Simulation summary

crystal  symmetry  case  theory  remark  result
R3m InGaZnO4 with 11.1% of the Ga atoms replaced by Re (1.4×10²¹ cm⁻³)  -  crystal with Ga and Zn in separate layers, periodic array of neutral dopants, at the undoped r2SCAN lattice, site symmetry m, no spin-orbit coupling  TASK on r2SCAN geometries  not checked against measurements; another form is close in energy, and other methods may prefer it  Re share of the CB edge 5.8 %; minority-minus-majority spin splitting of the conduction band minimum (CBM) -0.066 eV
B-niobia  -  Gd(Nb) center  r2SCAN with HSE06 band edges  the host's gap is unsure; the carriers probably lie mostly on the host's atoms; 4f levels left out  (0/2-) transition level above the valence band 1.33 eV
orthorhombic rhodium monosilicide  Pnma  Be diffusing by the vacancy mechanism, on Si's site, paired with a vacancy of Si, axes b < a < c  DFT-r2SCAN  this method missed its lab check  activation energy of diffusion at a fixed vacancy concentration 0.71 eV
Ta2N  P-31m  Zr migration by the vacancy mechanism, on Ta's site, paired with a vacancy of Ta, rich limits set by the pure elements or spontaneous vacancies, ignoring other compounds  optB86b-vdW on r2SCAN geometries  the same calculation in r2SCAN missed its lab check; diffusion in real samples may be far faster  diffusion activation energy at the equilibrium vacancy concentration under Ta-rich conditions 6.18 eV; diffusion activation energy at the equilibrium vacancy concentration under N-rich conditions 4.63 eV
Si–O bond cleavage by HF in the low-k organosilicate cluster model Si(CH3)(OH)2-OSiH3 in aqueous solution  -  6 further explicit waters, etchant at 1 mol/L, associative path  r2SCAN-D4/SMD//B3LYP-D4  this method missed its lab check; the change with temperature is unreliable  log10 of the per-bond transition state theory rate in s⁻¹ at 80 °C in 1 M etchant 3.1
Si(111), with one CH3 on each top Si atom  -  N atom (in N2O; bonded to N and O) of reacted N2O (turned into CH3N2O (with CH3 from the slab, on Si)), coverage 0.87 per nm²  r2SCAN+rVV10  other products may be lower  d(N–N) 1.22 Å; r(N-O) 1.44 Å; height z (z = 0 at the top heavy atom of the adsorbate-free surface) 0.5 Å
amorphous SiO2 surface with F at an areal density of 4.1 atoms/nm²  -  C atom (bonded to 3 H and C) of intact adsorbed BuNH2, coverage 0.69 per nm²  r2SCAN on r2SCAN+rVV10 geometries  one small patch, and a learned potential made the glass; the surface is metastable, as it has a lower form  Bader charge on C in the ground state 0.06 e; atoms-in-molecules (AIM) charge on C with the core vacancy present and its charge counted -1.10 e; ΔN_Bader of the adsorbate (core-hole state minus ground state, overestimates charge transfer) 0.05
amorphous phase of In-Ga-Zn-O with 1:4:1 cation stoichiometry  -  O atom (neighbours Ga at 1.84 Å (which has 4 O), Ga at 1.86 Å (4 O), Ga at 2.05 Å (5 O), In at 2.50 Å (7 O)), defect-free, quenched sample 5  HSE06 ΔSCF on r2SCAN geometries  not checked against measurements; a learned potential made the glass  EB(O 1s) − ⟨EB(O 1s, defect-free film)⟩ 0.58 eV
interstitial H in non-crystalline In-Zn oxide of metal ratio In:Zn = 2:1  -  168-atom sample no. 4, Fermi level at the conduction band minimum, against ½H2  HSE06 (relaxed in HSE06)  a learned potential made the glass; the activation energy is too high, to judge by measurements  sum of the lowest formation energy and the long-range migration barrier, charge +1 -0.39 eV
zinc blende gallium monoarsenide  -  Se(As)–V(Ga) center, charge -1, spin 1/2, about Cs symmetry, nucleus: Ga with 4 As at 2.46 to 2.50 Å, 2.47 Å from the atom with the most spin, mean of 2 alike  DD-PBE0 on HSE06 geometries  probably depends on the cell's size; the isotropic part lacks core polarization  Fermi contact term for ⁶⁹Ga 26.9 MHz; b(⁶⁹Ga) (axial hf term, A∥ = a + 2b) 9.38 MHz
Al(111) (clean surface)  -  surface Al atom (bonded to 9 Al, and to O of the adsorbate; level with the adsorbate-free surface's top heavy atom; one of 2 alike) beside reacted Mo(CO)6 (split into C6MoO5 (on Al) and O (on Al)), coverage 0.91 per nm²  RPBE ΔSCF on r2SCAN+rVV10 geometries  its lab check passed, but had no case like this; other products may be lower  EB(Al 2p3/2) (EF = 0, calibrated to one experimental line) 73.08 eV; Al 2p3/2 relative binding energy (substrate line set to zero) 0.43 eV
bare Ir(111)  -  ordered monolayer of the sulfonic acid C6H6O3S (R-SO3H → RSO3* + ½ H2, R = phenyl), 3.93 molecules per nm², 2 per cell  optB88-vdW on rev-vdW-DF2 geometries  not checked against measurements; noisy by about 0.05 eV  φ (uncoated substrate) 5.77 eV
interstitial Nb in amorphous Zr41Si11N48  -  relaxed from the largest voids, mean over sites  DFT-r2SCAN  a learned potential made the glass  Bader charge of Nb at its equilibrium site 1.26 e; Nb Bader volume at the local minimum 15.8 Å³; local magnetic moment of Nb in the relaxed position 0 μ_B; distance from Nb to its nearest neighbor at rest 2.07 Å
near-interface Ga vacancy, Al2SiO5 on (0001) GaN  -  3.5 Å into the GaN from interface 1, the Ga face, (0001), of GaN against Al2SiO5, at a site bonded to 4 N, Fermi level at the VBM of GaN, against α-Ga  DFT-r2SCAN  one site in one model; the defect moves or rebonds away from this site; includes a wider rearrangement of the stack; not converged with the cell's size; not checked against measurements  formation energy (q = +3) 3.55 eV; formation energy (q = +2) 4.49 eV
wurtzite gallium mononitride  -  Ru(Ga) center, charge -1, spin 2, about Cs symmetry, nucleus: N with 3 Ga at 1.89 to 1.91 Å and 1 Ru at 2.16 Å, 2.16 Å from the atom with the most spin  DFT-HSE06  the ground state is unsure  p-orbital spin population in the atom's PAW sphere 0.077 electrons
the reaction MoBr4* → MoBr3* + Br* on Mo(110) precovered with 14.3 Zn per nm²  -  1.12 nm² cell  rev-vdW-DF2  this method missed its lab check on clean surfaces' barriers  activation energy from the adsorbed reactant 0.48 eV; ETS − E(gas-phase reactant) -1.88 eV